First-principles data

At the r2SCAN meta-GGA level, a Si dangling bond (backed by three Si, a centre of the Pb family) near the interface of Si2N2O/Si(001) interface (0.8 Å into the Si from interface 1, total charge 0, reaction: Si• + HF → Si-F + H) (remark: one path at one site in one model; the released atom ends up bonded, not free; an end point may not be fully relaxed; the path dips below its start; not checked against measurements) shows an Ea,fwd of 0.82 eV and a reaction energy (negative = exothermic) of -1.01 eV.
At the r2SCAN+rVV10 level, the band of the Si-O stretch of OH bonded to Si (mixed with the motion of the slab's own bonds; the lower in wavenumber of 2 such; one mode per cell) at the reacting site before the step O-H* + SiH2I2 → O-SiH2I* + HI on a-SiO2 surface at a coverage of 4.1 OH/nm² (cell area 1.5 nm²) (remark: one small patch, and a learned potential made the glass; less sure, as it couples to atoms that were held) shows a participation of the named motion in the band of 60 %.
According to self-consistent HSE06 on r2SCAN+rVV10 geometries, a shorted capacitor of wurtzite GaN (0001) between N-ended TaN(111) electrodes (8 cation planes thick, rock-salt TaN strained to fit the film, abrupt single-domain model) (remark: not checked against measurements; an electrode reconstructed; a hybrid is unreliable in the metal) has an out-of-plane electric field in the film (negative when opposite to the polarization) of -2.7 MV/cm.
According to rev-vdW-DF2 on r2SCAN+rVV10 geometries, one Y atom on free-standing graphene with a 21.8° tilt boundary of pentagons and heptagons (remark: not checked against measurements) has an Eb for penetration through the sheet, from the landing site of 6.53 eV.